DFT results

[PBEsol on HSE06 geometries] GaN, Al–Fe complex (Al_Ga–Fe_Ga), charge 0, spin 5/2, about C1 symmetry, nucleus: Ga with 4 N at 1.94 to 1.95 Å, 3.18 Å from the atom with the most spin, the lower in isotropic coupling's size of 2 such (remark: the isotropic part lacks core polarization): isotropic hf interaction constant a of ⁶⁹Ga = 9.63 MHz, dipolar hyperfine coupling T(⁶⁹Ga) (A∥ = A_iso + 2T) = 1.25 MHz